First-principles data

AlIn2As3 [P6322] / AM05 / heat of formation: 0.0 eV per atom
Al₅C₃N [No. 186] / AK13 / computed smallest direct gap: 2.087 eV
Zn₅S₃SeTe [No. 160] / DFT (PBEsol) (remark: doubtful) / lattice thermal conductivity κ_L along c at 300 K: 6.266 W/m·K
zinc sulfide (ZnS) [No. 160], +3% biaxial strain in the (0001) plane / DFT (LDA) / strain energy per atom: 17.15 meV per atom / average in-plane stress (tensile positive): 4.718 GPa
MgCdS₂ [No. 160], +0.5% uniaxial strain along [0001] / DFT (PBEsol) / computed VBM–CBM gap: 1.8 eV
Ge2ZnS2Te [P3m1] / DFT (PBEsol) (remark: without LO-TO splitting) / maximum zone-center phonon frequency (no LO-TO splitting): 266 cm-1
DyMn₂O₆ [No. 162] / DFT (r2SCAN) / max. atomic spin moment m_s: 5.012 μ_B
Zr4RuCu [Cmmm], -0.5% biaxial strain in the (100) plane / DFT (r2SCAN) / mean density of states in a window of roughly ±0.2 eV centred on E_F: 0.589 states/eV per atom / strain energy per atom: 0.625 meV per atom / average in-plane stress (tensile positive): -0.973 GPa